Simulation summary

## tetragonal ZrO2, Pt-on-Zr substitution (Pt_Zr)
r2SCAN meta-GGA results
distance between Pt and its nearest neighbor O in the -2 charge state: 1.97 Å
off-center displacement of Pt (charge state -2): 1.10 Å
distance between Pt and its nearest neighbor O in the -4 charge state: 1.98 Å
off-center displacement of Pt (charge state -4): 1.22 Å